First-principles data

Calculations on Ag2TeBr6 (space group R-3) with PBEsol+D3 yield a calculated direct band gap of 1.785 eV. Calculations on Ti5WCu4 (space group P4/mmm) (on the lattice of Ti5WRu4) with DFT (r2SCAN) yield a density of electronic states g(E) within roughly 0.2 eV on either side of the Fermi level of 0.749 states/eV per atom, a spin polarization near EF of 2.61 % and a largest single-site spin moment (m_max) of 0.726 Bohr magnetons.